Calculated properties

1. a-In-Si-Zn-O (In:Si:Zn = 3:1:2) containing an H_i defect: r2SCAN meta-GGA (remark: a learned potential made the glass; the activation energy is too high, to judge by measurements on In-Ga-Zn oxides) spread (σ) between samples of the long-range migration energy barrier from the most stable site, charge +1 0.09 eV
2. H_i in a-In-Si-O (In:Si = 14:1): HSE06 (relaxed in HSE06) (remark: a learned potential made the glass; the activation energy is too high, to judge by measurements on In-Ga-Zn oxides) spread (σ) between samples of the long-range migration energy barrier from the most stable site, charge +1 0.12 eV